Within r2SCAN+U, Bi3Co2NbO9 [P21/c] is found to have a shear modulus of 53 GPa.